Computed values

Calculations on NiPd₄Pt₂ (Cmmm) with r²SCAN yield a Vzz(Ni) of 3.18 ×10²¹ V/m², a Ni-site field-gradient asymmetry parameter of 0.17, an unsigned quadrupole coupling constant (QCC) of Ni of 12.5 MHz and a frequency of the uppermost Ni NQR line of 6.26 MHz.
With r2SCAN+rVV10, we obtain for C₁₃H₉FN₄O₄ (P1̄) a me* (DOS) of 6.8 m0, a Nc at 300 K of 4.5e+20 per cm³, an energy difference between the first and second conduction bands of 0.03 eV, an effective mass of holes of 4.2 m0, a density-of-states mass md* for holes of 4.1 m0 and a 300 K effective density of valence-band states NV of 2.1e+20 per cm³.
With HSE, we obtain for BaHfSb₂ (R3̄m) a computed VBM–CBM gap of 0.00 eV.
Calculations on ScAsTe (Pnma) with r2SCAN shifted to the HSE06 gap yield a computed excess of the optical onset over the energy gap of 0.10 eV, an energy at which direct absorption first reaches 10 per micrometre of 1.13 eV, an α at 589 nm (direct transitions only) of 47 per μm and an ideal solar cell efficiency for a 0.5 μm thick absorber with direct absorption only of 13.9 %.
Calculations on Pt₂AgGa (P4/mmm) with r²SCAN yield a bulk modulus of 177 GPa.
With r²SCAN, we obtain for Pu₃BiH₃ (Pm3̄n) a plasma energy ħω_p of 1.34 eV, a root mean square (RMS) electron velocity on the Fermi surface of 1.12 ×10⁵ m/s, a λ × ρ0 of 40.4 ×10⁻¹⁶ Ω m² and a spin polarization P of the electric current of 76 %.
With r²SCAN, we obtain for Rb₅ErHfMo₆O₂₄ (R3̄c) an unsigned quadrupole coupling constant (QCC) of Mo of 1.82 MHz and a frequency of the uppermost Mo NQR line of 0.540 MHz.
Calculations on Na₂CeThTe₄ (P2/m) with r2SCAN+rVV10 yield a Ce 5d electron count per atom (filled states) of 1.9, a Ce 4f electron count per atom (filled states) of 1.3, a centroid of the occupied Ce 4f PDOS (EF = 0) of -0.87 eV, a Th 6d electron count per atom (filled states) of 2.6, a Th 5f electron count per atom (filled states) of 0.5 and a centroid of the occupied Th 5f PDOS (EF = 0) of -2.85 eV.
With r2SCAN+rVV10, we obtain for C₉H₁₅GdO₁₂ (Cc) a Vzz(Gd) of 5.38 ×10²¹ V/m², a Gd-site field-gradient asymmetry parameter of 0.33, an unsigned quadrupole coupling constant (QCC) of Gd of 165 MHz and a frequency of the uppermost Gd NQR line of 84.1 MHz.
With r²SCAN, we obtain for Ba₂Ag₃AlGe₄ (P4̄m2) an average volume per atom of 22.9 A^3/atom.
With r2SCAN+U, we obtain for LiMoF₆ (C2/m) an E_f of -2.82 eV per atom.
With r2SCAN+U shifted to the HSE06 gap, we obtain for Ba₅Mo₂O₁₀ (Cc) a n (λ = 589 nm, E nearly ⊥ bc) of 2.17, an index of refraction along b at a wavelength of 589 nm of 2.19 and a n at 589 nm along the indicatrix axis 6° from the crystallographic c axis of 2.31.